La2AuCu (Fm-3m); BEEF-vdW; bulk modulus K: 57 GPa
fcc Ir, +1.6% [110] uniaxial strain; PET-MAD-S 1.6 (machine-learned potential); E_strain: 5.177 meV per atom; uniaxial normal stress (compression negative): 6.924 GPa
Ti4C3Si (Pmm2); SevenNet-l3i5 (machine-learned potential) (remark: doubtful: it relaxed to a cell whose proportions differ from the given one's by over 8%); mean atomic volume: 12.1 Å^3/atom
Ag3CoAl4 (P4/mmm); optB86b-vdW; calculated band gap: 0.00 eV